At the DFT-HSE06 level, the point defect Na(B) in c-boron monoarsenide (relaxed off-site Na, interstitial–vacancy-like configuration, defect charge -2) (remark: from a small supercell, whose images affect the defect strongly; rough, as a distortion around the defect is nearly unstable) shows an on-site force constant of Na (softest direction) of 5.7 eV/Å², an on-site force constant of Na (intermediate direction) of 14.4 eV/Å² and an on-site force constant of Na (stiffest direction) of 14.4 eV/Å².